Computed values

Formula & Symmetry & Method & Remark & Energy of mixing from Hf3Sn3N8 and Zr3Sn3N8 in the R-3m structure [meV/atom] \\
\hline
HfZr$_{2}$Sn$_{3}$N$_{8}$ & C2/m & PW91 & doubtful: it includes the strain energy of another functional's geometry & 0.359 \\